DFT results

crystal	space group	system	functional	remark	result
CoPtGeSi	No. 26	(010) face, 6.0 Å thick film	optB88-vdW	-	electronic DOS in a window of about ±0.2 eV centered on the Fermi energy 0.547 states/eV per atom
Co3Se4	C2/m	-	rSCAN	-	electronic DOS in a window of about ±0.2 eV centered on the Fermi energy 0.460 states/eV per atom; spin polarization P close to the Fermi level -3.02 %; largest atomic spin magnetic moment 1.156 μB
TiTaSi4	No. 38	-	DFT (PBEsol)	-	electronic DOS in a window of about ±0.2 eV centered on the Fermi energy 0.434 states/eV per atom
WSiC2	No. 156	(11-20) face, 7.7 Å thick film	DFT (PBE)	-	electronic DOS in a window of about ±0.2 eV centered on the Fermi energy 0.347 states/eV per atom
Hf3Ge2	No. 127	(100) face, 14.2 Å thick film	DFT (PBEsol)	-	electronic DOS in a window of about ±0.2 eV centered on the Fermi energy 0.805 states/eV per atom
ReTe2	No. 205	(110) face, 4.6 Å thick film	DFT (PBE)	-	electronic DOS in a window of about ±0.2 eV centered on the Fermi energy 0.796 states/eV per atom
Nb2CN	No. 156	(11-20) face, 4.9 Å thick film	PW91	-	electronic DOS in a window of about ±0.2 eV centered on the Fermi energy 0.360 states/eV per atom
orthorhombic FeB4	-	(010) face, 10.5 Å thick film	r2SCAN+rVV10	doubtful	electronic DOS in a window of about ±0.2 eV centered on the Fermi energy 0.237 states/eV per atom
TiW2	Fmmm	-	DFT (PBEsol)	-	electronic DOS in a window of about ±0.2 eV centered on the Fermi energy 0.981 states/eV per atom; ⟨vF⟩ 4.613 10⁵ m/s
CrPAs	No. 12	(100) face, 10.9 Å thick film	r2SCAN meta-GGA	doubtful	electronic DOS in a window of about ±0.2 eV centered on the Fermi energy 0.461 states/eV per atom
HfZr2N3	I4/mmm	(001) surface, 6.9 Å film	DFT (PBE)	-	electronic DOS in a window of about ±0.2 eV centered on the Fermi energy 0.346 states/eV per atom
HfVSe4	No. 10	ultrathin sheet, 1 ML	PBE+D3(BJ)	-	electronic DOS in a window of about ±0.2 eV centered on the Fermi energy 0.441 states/eV per atom; spin polarization P close to the Fermi level 78.13 %; largest atomic spin magnetic moment 1.195 μB
C49-TiSi2	-	(001) face, 5.4 Å thick film	DFT (PBEsol)	doubtful	electronic DOS in a window of about ±0.2 eV centered on the Fermi energy 0.449 states/eV per atom
B2 CoFe	-	(110) face, 12.1 Å thick film	WC	-	electronic DOS in a window of about ±0.2 eV centered on the Fermi energy 0.631 states/eV per atom; spin polarization P close to the Fermi level -47.73 %; largest atomic spin magnetic moment 2.905 μB
FeB-type TiB	-	-	revPBE	-	electronic DOS in a window of about ±0.2 eV centered on the Fermi energy 0.490 states/eV per atom
NiCu5	No. 12	(010) face, 7.5 Å thick film	DFT (PBEsol)	doubtful	electronic DOS in a window of about ±0.2 eV centered on the Fermi energy 0.460 states/eV per atom